Q: What does M11 give for Cs2FeCdC6N6 [Fm-3m] (at 2 GPa)?
A: The calculated E_gap is 10.22 eV.

Task: estimate the HSE06 result for PbCdSTe [R3m].
Answer: calculated E_g (direct) 2.055 eV and hole effective mass m_h* harmonically averaged over directions 0.502 mₑ

Q: What does HISS give for W2SeS2Te [P1]?
A: The calculated E_gap is 1.38 eV.

Q: What does rev-vdW-DF2 give for AsSeBr [P3m1]?
A: The C13 is 13.07 GPa, the C33 is 32.88 GPa, the C44 is 11.16 GPa and the ν (Hill average) is 0.256.